Simulation summary

- Cu2ZnSnSSe3 (P1), In_Sn center, site fraction 1/4: DFT (r2SCAN) unit-cell parameter a 5.609 Å, lattice parameter b 5.615 Å, c-axis lattice parameter 6.883 Å, average bond length at the dopant site (4 nearest neighbors) 2.566 Å, relative change in mean atomic volume -0.170 %